Within HSE06 fit to orders, infinite-layer CaCuO2 (transition: Néel) is found to have a MFA antiferromagnetic ordering temperature T_N by total-energy mapping with the HSE06 hybrid functional of 780 K, a HSE06 Weiss constant from a fit to ordered spin states of -906 K, a magnon bandwidth W from a fit to HSE06 energies of magnetic configurations of 403 meV and a spin-wave speed c from a spin model fitted to HSE06 energies of magnetic orderings of 166.0 km s⁻¹.